{"formula": "gaseous CH2FCl", "case": "name: chlorofluoromethane", "xc": "binary-encounter-Bethe (BEB) theory on G0W0 levels//ωB97X-D3(BJ)", "remark": "not checked against measurements", "total electron-impact ionization cross section at 100 eV [Å²]": 6.84, "total electron-impact ionization cross section at 200 eV [Å²]": 5.66, "total electron-impact ionization cross section at 500 eV [Å²]": 3.44, "total electron-impact ionization cross section at 1000 eV [Å²]": 2.11}